DFT results

At the DFT (PBEsol) level, NiCo3Ir (space group No. 8) shows a DOS near EF (about ±0.4 eV) of 1.267 states/eV per atom, a near-EF spin polarization of -40.44 %, a polycrystalline shear modulus in the Voigt-Reuss-Hill approximation of 127.9 GPa, an E_VRH of 328.0 GPa, a maximum local spin moment of 1.755 μB and a Poisson's ratio (Voigt–Reuss–Hill average) of 0.282.
At the r2SCAN meta-GGA level, Hf19TiN8 (space group P1) shows a DOS near EF (about ±0.4 eV) of 0.523 states/eV per atom.
According to OFR2, TaNbFe2B2 (space group Amm2) has a DOS near EF (about ±0.4 eV) of 0.373 states/eV per atom, a near-EF spin polarization of -6.69 % and a maximum local spin moment of 2.233 μB.
According to r2SCAN meta-GGA, Hg_Au (12-fold site) in Cu2Au7 (space group No. 189) (1-in-21 replacement) has a DOS near EF (about ±0.4 eV) of 0.289 states/eV per atom.
According to HSE06+D3(BJ), Hf4S3Se4Te (space group P3m1) has a DOS near EF (about ±0.4 eV) of 0.145 states/eV per atom.
At the HSE03 level, a neutral Xe interstitial in Mg2TiGa (space group P4/mmm) (32-atom cell) shows a DOS near EF (about ±0.4 eV) of 0.466 states/eV per atom.
According to DFT (PBEsol), Ba3NbTi2O9 (space group P-3m1) has a DOS near EF (about ±0.4 eV) of 0.198 states/eV per atom.
At the DFT (PBEsol) level, neutral C_i in ordered Fe3Ge0.5Si0.5 (space group No. 123) (32-site supercell) shows a DOS near EF (about ±0.4 eV) of 1.005 states/eV per atom, a near-EF spin polarization of -45.76 %, a total magnetic moment per cell of 43.68 μB and a maximum local spin moment of 2.180 μB.